Compound; System; Functional; Remark; Result
a Ga vacancy with added H near the interface of amorphous Al2O3 on amorphous InGa3Zn2O8; 2.2 Å into the amorphous InGa3Zn2O8 from interface 1; r²SCAN; "one site in one model; the glass itself may hold the carrier; includes a wider rearrangement of the stack; the same calculation in HSE06 missed its lab check"; "transition level above valence band of amorphous InGa3Zn2O8 (+2/+1) 0.26 eV; transition level above valence band of amorphous InGa3Zn2O8 (+1/0) 0.49 eV"
O-deficient site (V_O) with 2 H added, close to the a-HfO2/a-InGa3Zn2O8 interface; 0.2 angstroms inside the HfO2 (amorphous) from interface 1; HSE06; "one site in one model; one charge is only metastable; this method missed its lab check"; transition level above valence band of amorphous InGa3Zn2O8 (+2/0) 3.82 eV